formula & case & method & remark & result \\
\hline
Mo(OH) adsorbed on Mo(110) & - & optB88-vdW//rev-vdW-DF2 & the same calculation in rev-vdW-DF2 missed its lab check & ΔE_f (vs. Mo(s), H₂O(g), H₂(g)) -0.07 eV \\
one added water molecule (whole or as two hydroxyls) in amorphous InGaZnO4 & mean over sites beside voids, Fermi level at the conduction band minimum, against water vapour & HISS & a learned potential made the glass; not checked against measurements, and a related check on crystals missed; without dispersion & formation energy (charge 0, as two hydroxyls) -0.98 eV; formation energy (charge 0, as a whole molecule) -0.58 eV \\
RuO₃(OH)/Ru(0001) adsorption system & - & optB88-vdW//rev-vdW-DF2 & the same calculation in rev-vdW-DF2 missed its lab check; some starts fell apart, so it may be short-lived & ΔE_f (vs. Ru(s), H₂O(g), H₂(g)) 0.72 eV \\
CH₃C(O)CHC(CH₂)O on Si/Rh(111) at an Si precoverage of 15.9 atoms/nm² & periodic surface cell of 1.57 square nanometres & RPBE//rev-vdW-DF2 & the same calculation in rev-vdW-DF2 missed its lab check on clean surfaces & E_form (ref. CH₄(g), H₂O(g), H₂(g)) 6.71 eV \\